DFT results

gallium nitride (P63mc), P_N at the perfect basal screw dislocation, Burgers vector 1/3⟨11-20⟩, line along ⟨11-20⟩, core structure: shuffle set, in the middle of a six-membered ring, one defect per 12.7 Å of line / r2SCAN (remark: this method missed its lab check in Si) / binding energy to the dislocation (positive = attractive) at a Fermi level 0.16 eV above the VBM 2.13 eV / binding energy to the dislocation (positive = attractive) at a Fermi level 2.15 eV above the VBM 1.05 eV
gallium arsenide (F-43m), Si substituting for Ga at the Ga-core Lomer edge dislocation, Burgers vector 1/2⟨110⟩, line along ⟨110⟩, glide plane (001), core structure: 5/7 ring, one defect per 16.0 Å of line / HSE06 on r2SCAN geometries (remark: the same calculation in r2SCAN missed its lab check in Si; includes the potential of a charged line, which depends on the cell; the crystal between the cell's cores is strongly sheared) / Eb to the dislocation (q = +1, Eb > 0 attractive) 1.07 eV